First-principles data

tetragonal Ir<sub>3</sub>Rh<sub>2</sub>(110) surface (space group I4/mmm), t<sub>film</sub> = 3.8 Å | r²SCAN+SOC (remark: doubtful: it includes the strain energy of another functional's geometry) | surface energy: 2.9 J/m²
spinel Mg<sub>2</sub>SiO<sub>4</sub>, Pt dopant on a Mg site, 1/16 substitution | PBEsol+SOC | net spin moment of the cell: 1.968 μB | largest spin moment on one atom: 1.223 μB | largest orbital moment on one atom, in size: 0.471 μB